Au(111) surface carrying 20.6 adsorbed chlorine atoms per nm², with no termination before adsorption, 0.87 nm² cell
functional: RPBE//r2SCAN+rVV10
remark: a lower structure may exist; a rebuilt layer, which a real surface needn't reach; r2SCAN+rVV10 missed its lab check on level shifts
work function Φ: 6.56 eV
ΔΦ relative to the unmodified surface: 1.57 eV

adlayer of acac on Al-terminated Ni<sub>2</sub>Al<sub>3</sub>(10-11), 1.93 nm² cell, acac: acetylacetonate
functional: rev-vdW-DF2
Φ at 2.1 adsorbates per nm²: 3.01 eV
Δq<sub>Bader</sub> per adsorbate (mean, negative for electron gain) at 2.1 nm⁻²: -2.56 e
Φ at 2.6 adsorbates per nm²: 3.06 eV
Δq<sub>Bader</sub> per adsorbate (mean, negative for electron gain) at 2.6 nm⁻²: -2.51 e
Φ at 3.1 adsorbates per nm²: 2.87 eV
Δq<sub>Bader</sub> per adsorbate (mean, negative for electron gain) at 3.1 nm⁻²: -2.28 e

S-covered ZrN(100) at a coverage of 7.2 S atoms/nm², starting from the clean surface, 0.84 nm² cell
functional: RPBE//r2SCAN+rVV10
remark: a rebuilt layer, which a real surface needn't reach; the slab may be too thin
work function Φ: 5.15 eV
ΔΦ relative to the unmodified surface: 3.03 eV

an adlayer of acac on Al/Cu-terminated θ-CuAl2(101), 1.41 nm² cell, acac: acetylacetonate
functional: rev-vdW-DF2
remark: the surface itself rearranges
Φ at 4.3 adsorbates per nm²: 2.95 eV
Δq<sub>Bader</sub> per adsorbate (mean, negative for electron gain) at 4.3 nm⁻²: -1.00 e